Simulation summary

rev-vdW-DF2 gives atomic H adsorbed on Si-terminated NiSi2(111) precovered with 5.2 Cl per nm² (1.15 nm² cell) a shortest bond from adsorbate H to surface Si of 1.50 Å.